formula & space group & case & theory & remark & result \\
\hline
γ-eucryptite (LiAlSiO4) & Pc & - & r²SCAN & signs depend on the cell's orientation & r33^ion 0.13 pm/V; r13^ion -0.16 pm/V; r31^ion 0.16 pm/V; r51^ion -0.12 pm/V; r62^ion 0.12 pm/V; r53^ion 0.07 pm/V \\
Ca2MgO3 & P-3m1 & electrons & HSE06 + SOC & - & 600 K Seebeck coefficient when doped to 1e+18 carriers per cubic centimeter -642 μV K⁻¹; 600 K Seebeck coefficient when doped to 1e+19 carriers per cubic centimeter -445 μV K⁻¹; 600 K Seebeck coefficient when doped to 1e+20 carriers per cubic centimeter -251 μV K⁻¹; 600 K Seebeck coefficient when doped to 1e+21 carriers per cubic centimeter -94 μV K⁻¹ \\